Simulation summary

optB88-vdW//r2SCAN+rVV10 run on clean Ru(0001), reaction HfCl4 → HfCl3* + Cl*, A = 1.01 nm² per cell (remark: not checked against measurements) finished: reaction energy (from the separated reactants to the adsorbed products) = -2.32 eV
transition-state theory on HSE06-D3(BJ)//r2SCAN+rVV10 run on amorphous MoO₃ with 4.1 OH/nm² (model of the native oxide on Mo), reaction [C4H9O3P]H* + HfCl4 → [C4H9O3P]HfCl3* + HCl at a full inhibitor layer of butylphosphonic acid (bound by BuPO3H2 + OH* → PC4H10O3* + H2O; 3.4 per nm²), less one molecule per cell,, 1.46 nm² supercell, gas pressure 10 Pa (remark: not checked against measurements; a structure isn't fully relaxed; from a constrained structure, not a true saddle; one patch of a glass that a learned potential made; the reference layer relaxed to a lower form; with estimated vibrations) finished: log10 of the rate constant of the reaction from the adsorbed state in s⁻¹ (250 °C) = 8.9
HSE06 (partly with r2SCAN force constants) + T-matrix and Boltzmann transport run on Si-I, substitutional Pt impurity, defect charge +1, spin moment 1 μB, phonon-electron scattering not included (remark: the same calculation in r2SCAN missed its lab check on dopants that give free carriers; leaves out scattering by the defect's spin or reorientation; rough, as its electronic state depends on the k-points) finished: lattice thermal conductivity at 300 K (1e17 defects/cm³) = 168 W/(m K), lattice thermal conductivity at 300 K (1e18 defects/cm³) = 147 W/(m K), lattice thermal conductivity at 300 K (1e19 defects/cm³) = 99.9 W/(m K), lattice thermal conductivity at 300 K (1e20 defects/cm³) = 41.0 W/(m K)
PBEsol run on single Al adatom at a B-type step on Al(111) with 50% In in the edge row, at every other site (remark: the same calculation in r2SCAN+rVV10 missed its lab check on barriers; the adatom is metastable, as it's lower once it enters or rearranges the surface; the added element's arrangement is assumed) finished: hopping barrier on the upper terrace = 0.071 eV, hopping barrier along the step's foot = 0.277 eV, barrier for descending the step by a hop, from its upper edge = 0.533 eV, Ehrlich-Schwoebel barrier by a hop (descent saddle less terrace saddle) = 0.462 eV, barrier for descending the step by exchange, from its upper edge = 0.104 eV, Ehrlich-Schwoebel barrier by exchange (descent saddle less terrace saddle) = 0.032 eV
r²SCAN run on low-density amorphous InGaZnO₄ (5.53 g/cm³), O vacancy (charge +1; the missing O was bonded to 2 In and 1 Ga; nearest metals Ga at 1.3 Å, In at 1.9 Å, In at 2.7 Å, Ga at 3.3 Å and Zn at 3.6 Å) (remark: not checked against measurements; a learned potential made the glass; this form is never the stable one in HSE06) finished: standard deviation of the whole ESR pattern from In, Ga and H hyperfine splittings = 190.6 mT, standard deviation of the whole ESR pattern from In, Ga and H hyperfine splittings (without the nucleus that adds most) = 38.1 mT, participation ratio of the spin (as a share of a cell of about 170 atoms) = 0.056
LDA run on Sc-doped wurtzite GaN with Sc on 33.3% of cation sites, (0001) film, equibiaxial strain +2%, one SQS realization, cell contents Ga₃₂Sc₁₆N₄₈ (remark: not checked against measurements) finished: static permittivity perpendicular to c (at fixed strain) = 11.41, static permittivity along c (at fixed strain) = 15.42
DD-r2SCAN run on BN (space group F-43m), Sc on B's site, in its lowest form at each charge (remark: not checked against measurements) finished: isotropic principal value of the elastic dipole (positive if it expands the crystal) (charge 0) = 34.6 eV
r2SCAN ΔSCF on r2SCAN+rVV10 geometries run on dried amorphous SiO2, with strained, exposed Si and 1.4 free OH per nm², N atom (bonded to 2 C and Hf; one of 2 alike) of intact adsorbed Hf(NEtMe)4, coverage 0.69 per nm² (remark: its lab check passed, but had no case like this; one small patch, and a learned potential made the glass; the surface is metastable, as it has a lower form; at best metastable, as a reacted form is lower) finished: core-level N 1s binding energy (from the vacuum level of the adsorbate-free surface, calibrated to one measured line) = 403.06 eV
r²SCAN run on cubic titanium nitride (TiN) (space group Fm-3m, no. 225), Cl on N's site at the top of the slip by 1/2[1-10] on (110) finished: Bader charge of Cl (on the site nearest the fault plane) = -0.89 e, distance from Cl to its nearest atom (on the site nearest the fault plane) = 2.25 Å, Bader charge of Cl (far from the fault) = -0.87 e, distance from Cl to its nearest atom (far from the fault) = 2.346 Å, relaxation volume (far from the fault) = 12.0 Å³
HSE06 + Boltzmann transport with a constant mean free path run on monoclinic Sr-Hg-Sn compound SrHg₂Sn₂ (space group C2/m, no. 12), structure optimized with r2SCAN, axes chosen so that a > c > b (remark: not checked against measurements) finished: transverse orbital magnetoresistance Δρ/ρ (averaged over three axes, with field times mean free path at 100 T nm) = 3.8 %, transverse orbital magnetoresistance Δρ/ρ (averaged over three axes, with field times mean free path at 1000 T nm) = 98 %, longitudinal orbital magnetoresistance Δρ/ρ (averaged over three axes, with field times mean free path at 100 T nm) = 1.8 %, longitudinal orbital magnetoresistance Δρ/ρ (averaged over three axes, with field times mean free path at 1000 T nm) = 29 %
a collision-limit estimate on r2SCAN-D4//PBE0-D3(BJ) run on gas-phase reaction SiH3(nBu) → SiH3 + nBu (remark: not checked against measurements) finished: log10 of an upper bound on the high-pressure rate constant in s⁻¹ (200 °C) = -16.4, log10 of an upper bound on the high-pressure rate constant in s⁻¹ (300 °C) = -10.2, log10 of an upper bound on the high-pressure rate constant in s⁻¹ (400 °C) = -5.8
HSE06 run on cubic magnesium oxide (MgO) (space group Fm-3m, no. 225), oxygen divacancy, charge +1, spin 1/2, about D2h symmetry, nucleus: O with 6 Mg at 2.09 to 2.12 Å, 3.7 Å from the atom with the most spin, mean of 4 alike finished: net p spin on the atom (in its PAW sphere) = 0.003 electrons
r2SCAN+rVV10//rev-vdW-DF2 run on elementary step Al(CH₃CH(CH₂)CH₃)(Cp)* → Al(Cp)* + CH₃CH(CH₂)CH₃* on the Al/Rh termination of RhAl(110) (remark: this method puts whole depositions too far uphill) finished: reaction energy (each species adsorbed separately) = 0.21 eV
PBE0-D3(BJ)//ωB97X-D3(BJ) run on gas-phase dissociative electron attachment e⁻ + MoCl2(PMe3) → MoCl2⁻ + PMe3 (remark: not checked against measurements) finished: thermochemical threshold energy at 0 K = -0.48 eV
r2SCAN+rVV10 run on a free-standing (111) film of 5 cation layers cut from polar orthorhombic (Pca21) ZrO2, polar axis c, 1×2 cell, with 1 × (F⁻ added on the positive face and O replaced by F on the negative face) per 92 Å² cell (remark: not checked against measurements) finished: mean bond length in cation layer 1 (counted from the polarization's positive face) = 2.119 Å, mean bond length in cation layer 2 (counted from the polarization's positive face) = 2.143 Å, mean bond length in cation layer 3 (counted from the polarization's positive face) = 2.145 Å, mean bond length in cation layer 4 (counted from the polarization's positive face) = 2.145 Å, mean bond length in cation layer 5 (counted from the polarization's positive face) = 2.122 Å
ωB97X-D3(BJ) run on the gas-phase protolysis SiF4 + HCl → SiClF3 + HF finished: reaction entropy at 298 K and 1 bar = 10.5 J/(mol K), zero-point contribution to the reaction enthalpy = 3.1 kJ/mol
binary-encounter-Bethe (BEB) theory on Hartree-Fock orbitals with an ωB97M-V threshold run on gaseous GaMe(O2CH), name: (formato)(methyl)gallium (remark: not checked against measurements) finished: peak total electron-impact ionization cross section = 10.1 Å², electron energy at the peak of the ionization cross section = 86 eV
RPBE ΔSCF on r2SCAN+rVV10 geometries run on clean Mo(110), surface Mo atom (bonded to 10 Mo, and to 2 F of the adsorbate; 0.1 Å above the adsorbate-free surface's top heavy atom) beside reacted ClF3 (split into Cl (on Mo) and 3 × F (on Mo)), coverage 0.89 × 10¹⁴ cm⁻² (remark: its lab check passed, but had no case like this; other products may be lower) finished: core-level Mo 3d5/2 binding energy (from the Fermi level, calibrated to one measured line) = 227.91 eV, core-level Mo 3d5/2 binding-energy shift (relative to the substrate's own line) = 0.01 eV
r2SCAN+rVV10//rev-vdW-DF2 run on reaction Al(N(CH3)2)3(g) + IrF6(g) + 3/2 H2(g) → IrAl(s) + 3 CH3NCH2(g) + 6 HF(g) (remark: this method missed its lab check, putting depositions too far uphill) finished: electronic reaction energy = -3.19 eV, reaction free energy with each gas at 1 bar (200 °C) = -7.40 eV, reaction free energy with each gas at 1 bar (300 °C) = -8.25 eV, reaction free energy with each gas at 1 bar (400 °C) = -9.09 eV
CCSD(T)//PBE0-D3(BJ) run on gas-phase reaction BiH2(NHtBu) → BiH + tBuNH2 (remark: not checked against measurements; spin-orbit coupling is treated only roughly) finished: reaction enthalpy at 298 K = -22.8 kJ/mol
ωB97M-V/SMD//B3LYP-D4 with 12 explicit outer waters run on the aqueous equilibrium [As(OH)3] + H3PO4 ⇌ [As(H2PO4)(OH)2] + H2O, ligand, in any protonation state: phosphate (remark: not checked against measurements, and ωB97M-V/SMD's mean absolute error on binding constants is 1.8 log units; a structure keeps a stray imaginary mode) finished: log10 of the equilibrium constant at 25 °C = -2.6, standard Gibbs energy of reaction at 25 °C = 14.9 kJ/mol
LDA run on bilayer of WSSe (Se-W-S from the bottom) on WSe2 sliding from AbA BaB to AbA CbC stacking, stacking listed bottom to top, anions in uppercase, layers strained to a common in-plane lattice constant (remark: not checked against measurements) finished: lattice constant = 3.220 Å, change in the electrostatic potential step (vacuum above minus below) = 8.0 mV, switchable 2D polarization (half the magnitude of the change in the vertical dipole per area) = 0.035 pC/m, sliding barrier (out of AbA BaB stacking) = 40.98 meV per unit cell, sliding barrier per area (out of AbA BaB stacking) = 4.564 meV/Å², sliding barrier (out of AbA CbC stacking) = 1.00 meV per unit cell
optB86b-vdW run on an antiparallel bilayer of SnS2 on GaS in AbbA CbA stacking, sites lettered from the bottom, anions in capitals, strained to a common lattice (remark: not checked against measurements) finished: valence band maximum relative to the vacuum above = -6.292 eV, conduction band minimum relative to the vacuum above = -5.332 eV
r2SCAN+rVV10//rev-vdW-DF2 run on the reaction Sc(Cp)* + H* → Sc* + CpH* on Al/Sc-terminated Al3Sc(111) (remark: this method puts whole depositions too far uphill) finished: reaction energy (each species adsorbed separately) = 2.29 eV